When a vacancy of La next to interstitial H in rhombohedral LaAlO3 (R-3c) (in its lowest form at each charge) is calculated with HSE (remark: rough, as the host's stress is far from linear; not checked against measurements), the change in formation energy at a hydrostatic volume change of -1.5% (charge -2, Fermi level at the valence band top) is 9 meV, the change in formation energy at a hydrostatic volume change of +1.5% (charge -2, Fermi level at the valence band top) is -14 meV, the change in formation energy at +2% biaxial strain in the (001) plane (charge -2, Fermi level at the valence band top) is -137 meV and the change in formation energy at -1% strain under uniaxial stress along [100] in the most favourable orientation (charge -2, Fermi level at the valence band top) is -166 meV.
When the gas-phase dissociation Nb(NMe2) → Nb + NMe2 is calculated with B2GP-PLYP-D3(BJ)//ωB97X-D3(BJ) (remark: not checked against measurements), the bond dissociation energy at 0 K is 3.58 eV.